[PET-OMat-S (machine-learned potential)] As2Ga4NP (P-4m2), As_{P}^0 center, 32-atom cell, from the pure elements: formation energy E_f = 0.29 eV
[r²SCAN] CGe2Si2 (Imm2), B_{Si} center (site 1 of 4), 1 in 20: substitution energy = -0.48 eV
[r2SCAN+rVV10+SOC] strontium scandium telluride SrSc2Te4 (P21/m), Ag_{Sr} center, 1 in 4 (remark: doubtful: it includes the strain energy of another functional's geometry): substitution energy = 4.47 eV
[r²SCAN] intermetallic SrCa2Pd2 (P4/mbm): mean density of states in a window of roughly ±0.4 eV centred on EF = 0.408 states/eV per atom
[r²SCAN] Ba4In2Se7Te (P1): mean nearest-neighbor distance dNN(Se) = 2.580 Å
[r²SCAN] intermetallic Sr2PtIn6 (10-10) (P-3m1), 22.8 Å film: mean density of states in a window of roughly ±0.2 eV centred on EF = 0.499 states/eV per atom
[PBEsol] lithium calcium gallium fluoride LiCaGaF6 (P312), (11-20) surface, 5.1 Å film: ionization potential (IP) = 8.39 eV
[r²SCAN] Ni4Al (C2/m), Sn substituting for Al, 1 in 6: cell parameter a = 7.860 Å, unit-cell parameter b = 3.584 Å, length of lattice vector c = 5.557 Å, mean distance between the dopant and its 12 nearest neighbours = 2.567 Å, per-atom volume change ΔV/V0 = 2.013 %
[r²SCAN] Ge2Ru3Sc3Si (10-10) (P-62m), 17.9 Å film: work function Φ = 4.03 eV
[PBEsol] α-gadolinium sesquisulfide: net magnetization = 2.80 μB/atom
[HSE06] lutetium platinum arsenide LuPtAs (P63/mmc), Au_{Pt} center, 1 in 12: mean density of states in a window of roughly ±0.4 eV centred on EF = 0.182 states/eV per atom
[PBEsol] magnesium mercury selenide Mg3Hg2Se5 (I-4m2), (100) surface, 8.5 Å film: electron affinity (EA) = 4.42 eV
[BEEF-vdW] Nb3Mo4 (R3m), neutral Mo-on-Nb antisite (site 3 of 3), 28-atom cell, Mo-rich (remark: doubtful: it includes the strain energy of another functional's geometry): formation energy E_f = -0.20 eV
[r²SCAN] intermetallic LaRhNiAl2 (P4/nmm): mean density of states in a window of roughly ±0.2 eV centred on EF = 0.581 states/eV per atom
[r²SCAN] palladium gold antimonide Pd3AuSb8 (R-3), (0001) surface, 7.5 Å film: work function Φ = 4.72 eV
[r2SCAN+D3(BJ)] Se2Te2TiZr (Pm), nanosheet, 2 layers: cleavage energy = 0.38 J/m^2
[r²SCAN] intermetallic Pt2Ag5 (C2/m): volume per atom = 16.6 Å³ per atom
[AM05] CGe6Si6Sn (P1), V_{Ge}^0 center (site 6 of 6), 28-atom cell: mean density of states in a window of roughly ±0.4 eV centred on EF = 0.199 states/eV per atom
[vdW-DF-C09] CMgSbSc2 (P2/m), B_{C} center, 1 in 6 (remark: doubtful: it includes the strain energy of another functional's geometry): substitution energy = 0.72 eV
[HSE06] 4H-BaCrO3 (P63/mmc), V_{Ba}^0 center (site 1 of 2), 40-atom cell, from the pure elements (remark: not the ground state; doubtful: it includes the strain energy of another functional's geometry): formation energy E_f = 8.71 eV
[r2SCAN+SOC] intermetallic Y4Ag (I4/m), V_{Ag}^0 center, 25-atom cell, Ag-rich (remark: doubtful: it includes the strain energy of another functional's geometry): formation energy E_f = 1.40 eV
[r²SCAN] intermetallic MgSc3In (110) (Cmcm), 9.1 Å film: theoretical band gap Eg = 0.00 eV
[PBEsol] intermetallic Au8Ag, thin (110)-oriented layer, about 12 Å thick ({100} on the underlying cubic axes), with Pt for the outermost Au: work function Φ = 5.89 eV
[PBEsol] strontium ruthenium silicide SrRuSi3 (I4mm), (100) surface, 6.3 Å film: work function Φ = 3.77 eV
[r²SCAN] intermetallic Mg2PtSn (0001) (P63/mmc), 8.4 Å film: surface energy γ = 0.94 J/m^2
[HSE06] intermetallic Ta6W5Ru (001) (Immm), 13.6 Å film (remark: doubtful: it includes the strain energy of another functional's geometry): surface energy γ = 3.39 J/m^2
[r²SCAN] strontium platinum silicide SrPt3Si2 (P63/mmc): cell parameter a = 4.189 Å, length of lattice vector c = 14.66 Å, crystal density = 10.87 g/cc, avg. NN distance rNN = 2.625 Å, smallest interatomic separation = 2.421 Å
[r2SCAN+D3(BJ)] auricupride (AuCu3), Mg_{Cu} center, 8.33% Mg: mean density of states in a window of roughly ±0.4 eV centred on EF = 0.270 states/eV per atom
[HSE06] intermetallic Ta2Nb3Fe (Cm): volume per atom = 17.2 Å³ per atom
[HSE06] intermetallic ScAu2Zn (110) (Fm-3m), 9.2 Å film: theoretical band gap Eg = 0.00 eV
[PBEsol] Eu2PBr (R-3m), (10-10) surface, 7.3 Å film: avg. NN distance rNN = 2.848 Å, vertical distance between the film's topmost and bottommost nuclei = 7.692 Å, smallest interatomic separation = 2.685 Å
[HISS] Cd4HgSTe4 (11-20) (R3m), 4.5 Å film: theoretical band gap Eg = 2.87 eV